Simulation summary

GGA-PBEsol gives NaRuO3 in P21/c an isotropic shear modulus μ (Hill approximation) of 11.93 GPa, a modulus of elasticity (Hill average) of 32.24 GPa, a Hill-averaged Poisson ratio of 0.351, a longitudinal wave velocity of the polycrystalline aggregate of 3.989 km s⁻¹, a transverse acoustic velocity v_T in polycrystalline form of 1.911 km s⁻¹ and a Debye temperature (elastic) of 246.5 K.
PET-OMat-S (machine-learned potential) predicts that GaAl2As3 in P3m1 has an isotropic shear modulus μ (Hill approximation) of 39.59 GPa, a modulus of elasticity (Hill average) of 98.52 GPa, a second-order elastic constant C11 of 122.0 GPa, a second-order elastic constant C12 of 43.09 GPa, a second-order elastic constant C13 of 27.48 GPa and a second-order elastic constant C33 of 137.6 GPa.
r²SCAN gives Cs2PtBi2 in Cmcm (same cell size and shape as Cs2PtSb2) an isotropic shear modulus μ (Hill approximation) of 7.13 GPa, a modulus of elasticity (Hill average) of 18.91 GPa, a Hill-averaged Poisson ratio of 0.327, a longitudinal wave velocity of the polycrystalline aggregate of 1.955 km s⁻¹ and a transverse acoustic velocity v_T in polycrystalline form of 0.991 km s⁻¹.
PET-MAD-S 1.6 (machine-learned potential) predicts that Si4CN3 in Cmmm has an isotropic shear modulus μ (Hill approximation) of 108.2 GPa, a modulus of elasticity (Hill average) of 278.6 GPa, a Hill-averaged Poisson ratio of 0.288, a longitudinal wave velocity of the polycrystalline aggregate of 9.715 km s⁻¹, a transverse acoustic velocity v_T in polycrystalline form of 5.302 km s⁻¹ and a Debye temperature (elastic) of 847.2 K.
PET-OMAD-S (machine-learned potential) gives Ca3YPt4 in I4/mmm an isotropic shear modulus μ (Hill approximation) of 30.42 GPa, a modulus of elasticity (Hill average) of 81.43 GPa, a second-order elastic constant C11 of 133.4 GPa, a second-order elastic constant C12 of 48.30 GPa, a second-order elastic constant C13 of 70.64 GPa and a second-order elastic constant C33 of 109.6 GPa.
r²SCAN predicts that V2ZrCo3 in P4/mmm (remark: doubtful) has an isotropic shear modulus μ (Hill approximation) of 77.09 GPa, a modulus of elasticity (Hill average) of 201.8 GPa, a second-order elastic constant C11 of 255.7 GPa, a second-order elastic constant C12 of 121.6 GPa, a second-order elastic constant C13 of 138.6 GPa and a second-order elastic constant C33 of 281.1 GPa.
PET-OMAD-S (machine-learned potential) gives sodium hydrogen selenide (NaHSe) in Cc an isotropic shear modulus μ (Hill approximation) of 4.04 GPa, a modulus of elasticity (Hill average) of 10.95 GPa, a Hill-averaged Poisson ratio of 0.355, a longitudinal wave velocity of the polycrystalline aggregate of 2.757 km s⁻¹, a transverse acoustic velocity v_T in polycrystalline form of 1.307 km s⁻¹ and a Debye temperature (elastic) of 151.6 K.
GGA-PBEsol predicts that Cs2LiMnH6 in P-3m1 has an isotropic shear modulus μ (Hill approximation) of 10.53 GPa, a modulus of elasticity (Hill average) of 26.41 GPa, a second-order elastic constant C11 of 35.16 GPa, a second-order elastic constant C12 of 13.86 GPa, a second-order elastic constant C13 of 1.08 GPa and a second-order elastic constant C33 of 59.72 GPa.